DFT results

−1.72%-strained InP with one Tl atom knocked off its site by DFT-PBEsol → FP formation energy 4.64 eV, defect-pair relaxation volume -13.1 Å^3
−0.95%-strained GaAs with one Tl atom knocked off its site by DFT-PBEsol → FP formation energy 4.82 eV, defect-pair relaxation volume -5.28 Å^3